DFT results

C14 Laves phase NbFe2 [P6_3/mmc], (0001)-plane biaxial strain: +1% / DFT-PBE / mean atomic volume 13.2 Å³ per atom